Simulation summary

Task: estimate the r2SCAN meta-GGA result for RhF3 (space group R-3c).
Answer: formation energy -1.81 eV per atom
Measurements on it find a formation enthalpy of -143.6 kcal/mol (298 K).

Q: What does AM05 give for Mg2Pd (space group P-3m1, trigonal)?
A: The density of states within about 0.2 eV of the Fermi level is 0.361 states/eV per atom.